Calculated properties

We ran revTPSS on Pt2Tm in Fd-3m and found that its ΔEf is -1.1 eV per atom.